## a free-standing (010) film of 6 cation layers cut from polar orthorhombic (Pca21) ZrO2, polar axis c, with 4 H2O taken up on each face per 27 Å² cell
r2SCAN+rVV10 results
remark: not checked against measurements
surface stress along the 5.08 Å cell edge (tensile positive): -1.13 N/m
surface stress component perpendicular to the 5.08 Å axis (positive in tension): -0.02 N/m
magnitude of the surface shear stress along the 5.08 Å cell edge: 0.06 N/m